compound	system	theory	remark	result
monoclinic HfO2	Sr(Hf)–Va(O) center, charge +1, spin 1/2, on the O site with 3 Hf at a mean 2.08 Å, about C1 symmetry, nucleus: O with 2 Hf at 2.06 to 2.21 Å and 1 Sr at 2.34 Å, with the most spin	HSE06	this charge is never the stable one	¹⁷O HFC principal value A_ii (lowest in magnitude) 52.2 MHz; intermediate-magnitude principal value of the ¹⁷O hyperfine tensor 52.4 MHz; largest-magnitude principal value of the ¹⁷O hyperfine tensor -273 MHz; core-polarization contribution to the ¹⁷O isotropic hyperfine coupling constant 92.0 MHz
low-density amorphous structure of InGaZnO4 at 5.24 grams per cubic centimetre	In atom (neighbours O at 2.13, 2.15, 2.16 and 2.32 Å; H at 1.75 Å; nearest metal Ga at 3.00 Å; 1.75 Å from the defect) at an O vacancy holding one H (charge -1; as H on metal; the missing O was bonded to 1 In, 1 Ga and 1 Zn; nearest metals Ga at 1.5 Å, Zn at 1.7 Å, In at 2.3 Å, Zn at 3.0 Å and Zn at 3.3 Å)	r2SCAN	such values missed their lab check, which had only other elements; a learned potential made the glass; it may ionize in a larger cell; metals trap two of the electrons, and in HSE06 such forms are almost never as stable as charge +1	¹¹⁵In nuclear quadrupole coupling constant (C_Q) -213 MHz; EFG tensor asymmetry 0.41
low quartz (SiO2)	F(O)–Mg(Si) center, overall spin moment 0 μB when the defect charge is +1, 1 μB when it is 0	DD-r2SCAN	it has rearranged away from the named sites	ΔQ (+1/0) 13.51 amu^½ Å; max. atomic displacement, +1/0 1.62 Å
C2H5 adsorbed on Ir(111) precovered with 2.9 CH2CHCH2 per nm²	1.03 nm² cell	optB88-vdW//rev-vdW-DF2	the same calculation in rev-vdW-DF2 missed its lab check on clean surfaces	formation energy relative to CH4(g) and H2(g) 0.96 eV; E_ads − E_ads(clean surface), positive if weaker 0.21 eV